Calculated properties

r²SCAN run on sigma-Ta2Al [P42/mnm] finished: shear modulus = 107 GPa, Young's modulus = 270 GPa
HSE06+D3 run on rhombohedral barium cerium oxide finished: calculated least direct gap = 4.23 eV, density = 6.56 g/cm³; vs expt.: BaCeO3 (Pnma): optical gap 3.1 eV (powder, onset of absorption edge, air-annealed, optical transmission); BaCeO3 (tetragonal): density 6.363 g/cm³